Computed values

Within r²SCAN+rVV10//rev-vdW-DF2, the reaction 7 AlH3(N(CH3)3)(g) + TiCl4(g) → Al3Ti(s) + 4 AlH2Cl(g) + 7 N(CH3)3(g) + 13/2 H2(g) (remark: this method missed its lab check, putting depositions too far uphill) is found to have an E_elec(products) − E_elec(reactants) of 3.11 eV, a free energy of reaction, ΔG_r, at 200 °C and a partial pressure of 1 bar for each gas of -3.41 eV, a free energy of reaction, ΔG_r, at 300 °C and a partial pressure of 1 bar for each gas of -4.64 eV and a free energy of reaction, ΔG_r, at 400 °C and a partial pressure of 1 bar for each gas of -5.88 eV. the reaction Co(acac)2(g) + Si2H6(g) → CoSi2(s) + 3 C2H2(g) + 4 CO(g) + 7 H2(g) (acac: acetylacetonate) was studied in r²SCAN+rVV10//rev-vdW-DF2 (remark: this method missed its lab check, putting depositions too far uphill), where its E_elec(products) − E_elec(reactants) equals 12.89 eV, its free energy of reaction, ΔG_r, at 200 °C and a partial pressure of 1 bar for each gas equals 3.46 eV, its free energy of reaction, ΔG_r, at 300 °C and a partial pressure of 1 bar for each gas equals 1.81 eV and its free energy of reaction, ΔG_r, at 400 °C and a partial pressure of 1 bar for each gas equals 0.15 eV.